ZrSnPt$_3$Se$_{10}$ (P3m1), at 3 GPa
functional: HSE06+D3(BJ)
calculated band gap: 0.00 eV